Calculated properties

At the r2SCAN meta-GGA level, orthorhombic Sr₂ScAlO₅ [Cmc2₁] shows an Al–O nearest-neighbor distance of 1.74 Å, a Sc–O nearest-neighbor distance of 1.97 Å and a Sr–O nearest-neighbor distance of 2.51 Å.
According to r2SCAN+U, monoclinic BeMnPaO₅ [C2/c] has a Be–O nearest-neighbor distance of 1.63 Å, a Mn–O nearest-neighbor distance of 1.89 Å and a Pa–O nearest-neighbor distance of 2.21 Å.
According to r2SCAN+rVV10, trigonal La₆Co₂Pd [P-31m] has a La–Co nearest-neighbor distance of 2.74 Å and a La–Pd nearest-neighbor distance of 2.92 Å.
According to r2SCAN meta-GGA, orthorhombic Rb₅ScO₄ [Pmmn] has a Sc–O nearest-neighbor distance of 2.01 Å and a Rb–O nearest-neighbor distance of 2.79 Å.
According to r2SCAN meta-GGA, rhombohedral Sr₄Ag₂In [R-3m] has a Sr–Ag nearest-neighbor distance of 3.38 Å and a Sr–In nearest-neighbor distance of 3.39 Å.
According to r2SCAN+U, rhombohedral Ba₄Mn₃TiO₁₂ [R-3m] has a Mn–O nearest-neighbor distance of 1.89 Å, a Ti–O nearest-neighbor distance of 1.99 Å and a Ba–O nearest-neighbor distance of 2.81 Å.
According to r2SCAN meta-GGA, tetragonal Pt₂NiGe [I4/mcm] has a Pt–Ge nearest-neighbor distance of 2.54 Å and a Pt–Ni nearest-neighbor distance of 2.69 Å.
At the r2SCAN meta-GGA level, Ba3LaO4 [C2/m] shows a La–O nearest-neighbor distance of 2.50 Å and a Ba–O nearest-neighbor distance of 2.69 Å.
At the r2SCAN meta-GGA level, BaAcBS4 [P21/m] shows a B–S nearest-neighbor distance of 1.93 Å, an Ac–S nearest-neighbor distance of 2.94 Å and a Ba–S nearest-neighbor distance of 3.18 Å.
At the r2SCAN+U level, orthorhombic Na₅NiO₂(CO₃) [Pmm2] shows a C–O nearest-neighbor distance of 1.29 Å, a Ni–O nearest-neighbor distance of 1.77 Å and a Na–O nearest-neighbor distance of 2.22 Å.
According to r2SCAN meta-GGA, cubic Cu₆NiGeS₈ [F-43m] has a Ni–S nearest-neighbor distance of 2.18 Å, a Cu–S nearest-neighbor distance of 2.23 Å and a Ge–S nearest-neighbor distance of 2.25 Å.
At the r2SCAN meta-GGA level, orthorhombic ScAgAl₂ [Pnma] shows an Ag–Al nearest-neighbor distance of 2.58 Å, a shortest Al–Al distance of 2.65 Å and a Sc–Al nearest-neighbor distance of 2.91 Å.